Formula; Symmetry; Method; Atomic volume [A^3/atom]
ScAlN2; P-4m2; GGA-PBEsol; 12.3
Zn4La4SiGe3; #5; MACE-MPA-0 (machine-learned potential); 23.2
scandium indium bismuth oxide (ScIn3Bi2O4); #38; HSE; 18.8
erbium cobalt carbide (ErCoC); #131; GGA-PBEsol; 14.3
ZrAuIn intermetallic; #216; GGA-PBEsol; 22.0
zinc tin tungsten oxide (ZnSnWO6); #163; SevenNet-0 (machine-learned potential); 11.7
BiMnO3; Pnma; GGA-PBEsol; 11.7
Lu2Pt intermetallic; #62; r²SCAN; 23.1
SnGe4Si; #8; MACE-MPA-0 (machine-learned potential); 24.5
ScTi2N2; Immm; r²SCAN; 12.4
SrCaPb2Te4; P2/m; HSE; 35.1
CdAuIn intermetallic; #216; PET-OMat-S (machine-learned potential); 24.1